hydroxylated α-cristobalite SiO2(101) (single silanols, 4.9 OH/nm²), reaction O-Nb(OEt)4* + H2O → O-Nb(OH)(OEt)3* + EtOH (co-reactant's ligand exchange; following O-H* + Nb(OEt)5 → O-Nb(OEt)4* + EtOH; the grafted Nb is bonded to one O and one OH of the surface), A_cell = 1.63 nm² | rev-vdW-DF2//r2SCAN+rVV10 (remark: r2SCAN+rVV10 missed its lab check on barriers) | energy barrier relative to the adsorbed reactants: 0.29 eV | TS energy relative to isolated reactants: -0.53 eV | back-reaction barrier from the surface-bound products: 0.17 eV
H-Ge(111) surface with each top Ge atom singly terminated, etch step (*Ge)SiH3 + HF(g) → *GeH + SiH3F(g) (HF breaking the last Si-Ge back bond), A_cell = 1.25 nm² | HSE06-D3(BJ)//r2SCAN+rVV10 with a ωB97M-V cluster correction (remark: r2SCAN+rVV10 missed its lab check on barriers) | activation barrier relative to the adsorbed reactants: 1.65 eV | TS energy relative to isolated reactants: 1.50 eV | energy barrier for the back reaction from the adsorbed product complex: 2.46 eV